First-principles data

- tetragonal GeS<sub>2</sub> (P4<sub>2</sub>/nmc), two-dimensional (2D) nanosheet, 2-layer slab: PBE+D3(BJ) mean distance to the closest neighbouring atom 2.247 Å, thickness between the outermost atoms 8.319 Å, average interlayer spacing 5.468 Å
- tetragonal AgAl<sub>2</sub>Cu (P4mm), (110) facet, slab thickness = 8.0 Å: LDA mean distance to the closest neighbouring atom 2.588 Å, extent of the slab's atomic coordinates along the surface normal 6.193 Å, shortest interatomic distance 2.407 Å
- orthorhombic BaGe<sub>5</sub> (Imma), (110) facet, slab thickness = 6.3 Å: PBEsol mean distance to the closest neighbouring atom 2.684 Å, extent of the slab's atomic coordinates along the surface normal 5.783 Å, shortest interatomic distance 2.512 Å
- β-Ga2O3 (C2/m), (100) surface, 6.0 Å film: PBEsol mean distance to the closest neighbouring atom 1.866 Å, extent of the slab's atomic coordinates along the surface normal 4.103 Å, shortest interatomic distance 1.851 Å